Compound; Case; Theory; Longest distance from Si to its first shell of neighbours [Å]; Change in volume [%]
C54-titanium disilicide; P = 8 GPa; GGA-PBEsol; 2.718; -4.637